First-principles data

r2SCAN+D3(BJ) run on AlPS4 [C2/m], neutral S vacancy (1-fold site), 48-atom cell finished: maximum change in position of a host atom = 0.288 Å